First-principles data

| Crystal | Space group | System | Functional | Remark | Highest-frequency Γ mode without LO–TO splitting [1/cm] |
|---|---|---|---|---|---|
| Hf2N2S | P63/mmc | -4.5% biaxial strain in the (0001) plane | PET-OMat-S (machine-learned potential) | without LO-TO splitting | 698 |
| Cu3In2GaSe6 | P-4m2 | - | SevenNet-0 (machine-learned potential) | without LO-TO splitting | 228 |